DFT results

Task: estimate the r2SCAN meta-GGA result for V6RuPd [Pm-3].
Answer: mean atomic volume 13 Å³ per atom

Task: estimate the r2SCAN meta-GGA result for NbMnCo [Imma].
Answer: second-order elastic constant C<sub>44</sub> 134 GPa, second-order elastic constant C<sub>55</sub> 118 GPa and second-order elastic constant C<sub>66</sub> 74.2 GPa

Task: estimate the r²SCAN+rVV10 result for SrCaZnSbAs [Cmc21].
Answer: number of 4s electrons per arsenic atom in filled states 1.8, occupied As 4s band centre relative to the VBM -10.56 eV, number of 4p electrons per arsenic atom in filled states 4.8 and occupied As 4p band centre relative to the VBM -2.22 eV

Q: What does r²SCAN+rVV10 shifted to the HSE06 gap give for rhombohedral BiSiSe<sub>3</sub> [R-3, no. 148]?
A: The calculated energy difference ΔE (absorption onset minus band gap) is 0.51 eV, the direct-transition absorption onset at α = 10 × 10⁴ cm⁻¹ is 2.44 eV, the coefficient of direct absorption for 589 nm light is 2.8 per μm and the ideal solar cell efficiency for a 0.5 μm thick absorber with direct absorption only is 22.3 %.

Q: What does r2SCAN meta-GGA give for rhombohedral Nb<sub>3</sub>N<sub>2</sub> [R-3c, no. 167]?
A: The average interband ε₂ between 800 and 2500 nm is 31.

Task: estimate the r2SCAN meta-GGA result for tetragonal YPd<sub>2</sub>In<sub>2</sub> [P4/nmm, no. 129].
Answer: mean Bader atomic volume of yttrium 17.4 Å3, mean Bader atomic volume of palladium 23.3 Å3 and mean Bader atomic volume of indium 21.3 Å3

Task: estimate the r²SCAN+U result for orthorhombic NiCmO<sub>3</sub> [Pnma, no. 62].
Answer: Fermi-level DOS including spin-orbit effects 0.43 per eV per atom

Task: estimate the r2SCAN meta-GGA result for tetragonal CaMg<sub>14</sub>ZnO<sub>16</sub> [P4/mmm, no. 123].
Answer: average partial charge on calcium by Bader partitioning 1.47 e, average partial charge on magnesium by Bader partitioning 1.74 e, average partial charge on zinc by Bader partitioning 1.29 e and average partial charge on oxygen by Bader partitioning -1.70 e

Task: estimate the r²SCAN+rVV10 result for triclinic C<sub>24</sub>H<sub>16</sub>Cl<sub>4</sub>Cu<sub>2</sub>FeN<sub>8</sub> [P-1, no. 2].
Answer: second-order elastic constant C<sub>44</sub> 14.4 GPa, second-order elastic constant C<sub>55</sub> 4.4 GPa, second-order elastic constant C<sub>66</sub> 6.5 GPa, second-order elastic constant C<sub>14</sub> -7.0 GPa, second-order elastic constant C<sub>15</sub> 0.7 GPa and second-order elastic constant C<sub>16</sub> -0.4 GPa

Task: estimate the r2SCAN meta-GGA result for Hf3FeIr2 [Cmmm].
Answer: number of 5d electrons per hafnium atom in filled states 3.0, hafnium 5d band centre (filled states only, Fermi level at zero) -3.21 eV, number of 3d electrons per iron atom in filled states 6.9, iron 3d band centre (filled states only, Fermi level at zero) -1.82 eV, number of 5d electrons per iridium atom in filled states 7.9 and iridium 5d band centre (filled states only, Fermi level at zero) -3.73 eV

Q: What does r2SCAN meta-GGA give for orthorhombic ordered Ba<sub>1.5</sub>Sr<sub>1.5</sub>Pd<sub>2</sub> [Amm2, no. 38]?
A: The mean atomic volume is 32 Å³ per atom.

Q: What does r²SCAN+rVV10 give for orthorhombic Rb<sub>2</sub>TeSe<sub>2</sub> [Imm2, no. 44]?
A: The electron effective mass along c is 0.14 m0, the electron effective mass along a is 0.42 m0 and the electron effective mass along b is 3.6 m0.